| Crystal | Symmetry | System | Theory | Result |
|---|---|---|---|---|
| MnP-type iridium monosilicide | - | biaxially strained by +0.5% in the (001) plane | BLYP | DOS within ~0.2 eV of EF 0.453 states/eV per atom |
| NiRuF6 | P312, trigonal | -3% [1-100] uniaxial strain | PBEsol | volume 11.3 Å3/atom |